Q: What does transition-state theory on rev-vdW-DF2//r2SCAN+rVV10 give for (cyclopentadienyl)trimethoxohafnium adsorbed on a full inhibitor layer of aniline (bound by aniline + OH* → C6H6N* + H2O; 4.2 per nm²), less one molecule per cell, on amorphous HfO2 with 6.7 OH per nm² (1.19 nm² cell) (remark: not checked against measurements; it binds more strongly between the inhibitors; one patch of a glass that a learned potential made; rates may be too high at low temperature; with estimated vibrations)?
A: The Arrhenius desorption activation energy of the intact molecule at 250 °C is 0.70 eV, the log10 k_des (k_des in s⁻¹) for desorption of the intact molecule at 150 °C is 9.9, the log10 k_des (k_des in s⁻¹) for desorption of the intact molecule at 250 °C is 11.6 and the log10 k_des (k_des in s⁻¹) for desorption of the intact molecule at 350 °C is 12.6.

Task: estimate the transition-state theory on ωB97M-V//r2SCAN+rVV10 result for tris(tert-butoxy)(hydroxy)silane adsorbed on a full inhibitor layer of (dimethylamino)trimethylsilane (bound by SiMe3(NMe2) + H* → SiC3H9* + C2H7N; 0.7 per nm²) on SiOCH model surface of methylated a-SiO2 (2.8 Si-CH3/nm², 1.4 OH/nm²) (in-plane cell area 1.45 nm²) (remark: not checked against measurements; one patch of a glass that a learned potential made; the slab may have a lower form; with estimated vibrations).
Answer: Arrhenius desorption activation energy of the intact molecule at 250 °C 0.92 eV, log10 k_des (k_des in s⁻¹) for desorption of the intact molecule at 150 °C 8.7, log10 k_des (k_des in s⁻¹) for desorption of the intact molecule at 250 °C 10.8 and log10 k_des (k_des in s⁻¹) for desorption of the intact molecule at 350 °C 12.2